Computed values

* non-crystalline InGaZnO$_{4}$, O atom (bonded to 1 In, 1 Ga and 1 Zn; 3.87 Å from the defect) at interstitial H (charge +1; as a hydroxyl; nearest metals Ga at 2.5 Å, Zn at 2.6 Å, Zn at 2.7 Å, In at 2.7 Å and Zn at 3.1 Å): r2SCAN meta-GGA (remark: not checked against measurements; a learned potential made the glass; without the cell's charged background, about 0.2 eV higher per unit of positive charge; with the core hole its sign may differ) initial-state O 1s core-level binding energy shift relative to the O average in the defect-free film -0.12 eV, O 1s BE shift (initial state only, same atom, defective minus pristine) 0.18 eV
* COS on Ru(0001) precovered with 0.25 ML O in hcp sites, (2×2) cell, molecularly adsorbed at 0.99 per nm²: r²SCAN+rVV10 (remark: partly dissociated, with a bond stretched by over 18%; at best metastable, as a reacted form is lower in r2SCAN+rVV10) surface deformation energy 0.34 eV, deformation energy of the adsorbate 2.74 eV, interaction energy (E$_{int}$) of the distorted fragments, adsorbate and surface -4.96 eV, non-local dispersion part of the adsorption energy -0.43 eV, zero-point energy change upon adsorption (ΔZPE) 0.00 eV, highest adsorbate harmonic frequency 1418 1/cm